Calculated properties

Task: estimate the rVV10 result for GeH3Cl (Cmc21).
Answer: electron effective mass 0.50 electron masses

Q: What does DFT (r2SCAN) give for Y3CoZn2 (P4/mmm) (at a pressure of 2 GPa)?
A: The spin polarisation near the Fermi level is -7.59 % and the largest spin moment on one atom is 1.500 μB.

Task: estimate the GW (G0W0 from r²SCAN) result for MnAl2GeO6 (R3).
Answer: theoretical band gap 4.50 eV

Task: estimate the GW (G0W0 from PBEsol) result for Ti3Si2GeN8 (Cm) (at a pressure of 10 GPa).
Answer: theoretical band gap 1.96 eV

Task: estimate the r²SCAN+SOC result for Li2ThBi2 (P-3m1).
Answer: theoretical smallest direct gap 0.741 eV

Q: What does r²SCAN+rVV10 give for HfZrSnSe6 (P312)?
A: The shear modulus (Hill average) is 18.91 GPa, the Young's modulus (Hill average) is 47.39 GPa, the elastic constant C11 is 105.6 GPa, the elastic constant C12 is 30.66 GPa and the elastic constant C13 is 9.79 GPa.

Task: estimate the GFN1-xTB (tight binding) result for Si7C (Pm) ((100)-plane biaxial strain: +1%).
Answer: energy relative to the unstrained cell 2.184 meV/atom and mean in-plane stress, positive in tension 1.812 GPa

Q: What does DFT-PBEsol give for Nb6MoNi5 (Immm)?
A: The volume is 14.5 Å³ per atom.

Q: What does DFT-PBEsol give for Ga5Al2As5Sb2 (R3m)?
A: The formation energy is -0.25 eV per atom.

Q: What does DFT-PBEsol give for Pt2CuAl (P2/m) (+2% uniaxial strain along [001])?
A: The density of states within about 0.2 eV of the Fermi level is 0.498 states/eV per atom, the mean Fermi velocity is 5.078 10⁵ m/s, the energy relative to the unstrained cell is 2.204 meV/atom and the uniaxial stress, positive in tension is 2.812 GPa.

Q: What does optB86b-vdW give for HfZr2Se6 (P-31c)?
A: The electron effective mass is 0.46 electron masses.

Q: What does PET-OMat-S (machine-learned potential) give for BaCaMn4As4 (Pm) (remark: not the ground state)?
A: The shear modulus (Hill average) is 27.01 GPa, the Young's modulus (Hill average) is 67.15 GPa, the Poisson's ratio (Hill average) is 0.243, the longitudinal speed of sound in a polycrystal is 3.735 km/s, the transverse speed of sound in a polycrystal is 2.176 km/s and the elastic Debye temperature is 263.5 K.

Q: What does DFT (r2SCAN) give for In4B2P5Sb (P3m1)?
A: The formation energy is 0.09 eV per atom.

Q: What does r²SCAN+rVV10 give for PbMgSn2S4 (Cmmm) (remark: doubtful: it includes the strain energy of another functional's geometry)?
A: The formation energy is -0.81 eV per atom.

Task: estimate the DFT-PBEsol result for MoCu (Pmma).
Answer: formation energy 0.24 eV per atom

Task: estimate the MACE-MPA-0 (machine-learned potential) result for HfAu5Zn4 (P4/mmm).
Answer: bulk modulus 119 GPa